Simulation summary

compound, symmetry, theory, remark, result
HfNbTi2O8, Cmmm, SevenNet-l3i5 (machine-learned potential), -, "arithmetic mean of the Voigt and Reuss shear moduli 85.75 GPa; isotropic Young's modulus in the Voigt–Reuss–Hill (VRH) scheme 225.6 GPa; polycrystalline Poisson's ratio ν (Hill average) 0.316; speed of sound (longitudinal, polycrystalline) 7.354 km/s; shear sound speed (polycrystalline) 3.817 km/s; elastic-constant Debye temperature TD 561.2 K"
SnSi4Ge4C, Cm, MACE-MPA-0 (machine-learned potential), -, arithmetic mean of the Voigt and Reuss shear moduli 30.51 GPa; isotropic Young's modulus in the Voigt–Reuss–Hill (VRH) scheme 79.74 GPa; highest Γ-point phonon frequency of the simulation cell 544.1 cm⁻¹; ΔH_mix relative to SnSi₈C (Cm) and SnGe₈C (Cm) -10.06 meV/atom; polycrystalline Poisson's ratio ν (Hill average) 0.307; Vickers hardness predicted by an empirical model 4.607 GPa
ZrTi7Au2Ag2, I4mm, PET-OMat-S (machine-learned potential), -, "arithmetic mean of the Voigt and Reuss shear moduli 44.99 GPa; isotropic Young's modulus in the Voigt–Reuss–Hill (VRH) scheme 119.1 GPa; highest Γ-point phonon frequency of the simulation cell 291.2 cm⁻¹; ΔH_mix relative to Zr₄AuAg (P4/mmm) and Ti₄AuAg (P4/mmm) 11.81 meV/atom; polycrystalline Poisson's ratio ν (Hill average) 0.324; speed of sound (longitudinal, polycrystalline) 4.633 km/s"
Ir₆Zn₃Al₂Ga intermetallic, Cmmm, SevenNet-0 (machine-learned potential), -, "arithmetic mean of the Voigt and Reuss shear moduli 35.19 GPa; isotropic Young's modulus in the Voigt–Reuss–Hill (VRH) scheme 100.5 GPa; highest Γ-point phonon frequency of the simulation cell 314.5 cm⁻¹; ΔH_mix relative to Ir₂ZnAl (P4/mmm) and Ir₂ZnGa (P4/mmm) 3.322 meV/atom; polycrystalline Poisson's ratio ν (Hill average) 0.428; speed of sound (longitudinal, polycrystalline) 4.408 km/s"
Co2Pd2Ni5, C2/m, EAM (force field), -, "arithmetic mean of the Voigt and Reuss shear moduli 58.84 GPa; isotropic Young's modulus in the Voigt–Reuss–Hill (VRH) scheme 157.3 GPa; polycrystalline Poisson's ratio ν (Hill average) 0.336; speed of sound (longitudinal, polycrystalline) 4.980 km/s; shear sound speed (polycrystalline) 2.472 km/s; elastic-constant Debye temperature TD 361.2 K"
C₄Hf₄NZr₄, C2/m, PET-MAD-S 1.6 (machine-learned potential), -, "arithmetic mean of the Voigt and Reuss shear moduli 105.8 GPa; isotropic Young's modulus in the Voigt–Reuss–Hill (VRH) scheme 253.4 GPa; highest Γ-point phonon frequency of the simulation cell 625.0 cm⁻¹; ΔH_mix relative to Hf₈C₄N (R3̄m) and Zr₈C₄N (R3̄m) -2.541 meV/atom; polycrystalline Poisson's ratio ν (Hill average) 0.198; speed of sound (longitudinal, polycrystalline) 5.454 km/s"
PdNiCu₄ intermetallic, P4/mmm, EAM (force field), doubtful: it relaxed to a cell whose proportions differ from the given one's by over 8%, arithmetic mean of the Voigt and Reuss shear moduli 43.82 GPa; isotropic Young's modulus in the Voigt–Reuss–Hill (VRH) scheme 118.3 GPa; single-crystal elastic constant C11 207.5 GPa; single-crystal elastic constant C12 67.06 GPa; single-crystal elastic constant C13 116.7 GPa; single-crystal elastic constant C33 171.5 GPa
K₂S₂Sc₂SeTe, Cm, MACE-MPA-0 (machine-learned potential), -, "arithmetic mean of the Voigt and Reuss shear moduli 21.56 GPa; isotropic Young's modulus in the Voigt–Reuss–Hill (VRH) scheme 53.49 GPa; highest Γ-point phonon frequency of the simulation cell 278.6 cm⁻¹; ΔH_mix relative to KScTeS (C2/m) and KScSeS (C2/m) 6.234 meV/atom; polycrystalline Poisson's ratio ν (Hill average) 0.240; speed of sound (longitudinal, polycrystalline) 4.282 km/s"
AsN₂PSr₄Zn₂, Pm, PET-OMAD-S (machine-learned potential), -, "arithmetic mean of the Voigt and Reuss shear moduli 33.20 GPa; isotropic Young's modulus in the Voigt–Reuss–Hill (VRH) scheme 82.88 GPa; highest Γ-point phonon frequency of the simulation cell 588.9 cm⁻¹; ΔH_mix relative to Sr₂ZnNAs (P21/m) and Sr₂ZnNP (P21/m) 1.644 meV/atom; polycrystalline Poisson's ratio ν (Hill average) 0.248; speed of sound (longitudinal, polycrystalline) 4.575 km/s"
CsNa₂RbSSe, Imm2, MACE-MPA-0 (machine-learned potential), -, "arithmetic mean of the Voigt and Reuss shear moduli 11.04 GPa; isotropic Young's modulus in the Voigt–Reuss–Hill (VRH) scheme 28.29 GPa; highest Γ-point phonon frequency of the simulation cell 205.7 cm⁻¹; ΔH_mix relative to CsRbNa₂S₂ (P4mm) and CsRbNa₂Se₂ (P4mm) 3.010 meV/atom; polycrystalline Poisson's ratio ν (Hill average) 0.281; speed of sound (longitudinal, polycrystalline) 3.321 km/s"
Mg₃Sc₄Al intermetallic, P4/mmm, PET-MAD-S 1.6 (machine-learned potential), -, arithmetic mean of the Voigt and Reuss shear moduli 37.23 GPa; isotropic Young's modulus in the Voigt–Reuss–Hill (VRH) scheme 91.26 GPa; single-crystal elastic constant C11 78.91 GPa; single-crystal elastic constant C12 44.37 GPa; single-crystal elastic constant C13 44.24 GPa; single-crystal elastic constant C33 75.82 GPa
calcium arsenide CaAs₂, P2₁/m, DFT-PBEsol, -, "arithmetic mean of the Voigt and Reuss shear moduli 27.51 GPa; isotropic Young's modulus in the Voigt–Reuss–Hill (VRH) scheme 69.70 GPa; polycrystalline Poisson's ratio ν (Hill average) 0.267; speed of sound (longitudinal, polycrystalline) 4.253 km/s; shear sound speed (polycrystalline) 2.399 km/s; elastic-constant Debye temperature TD 283.6 K"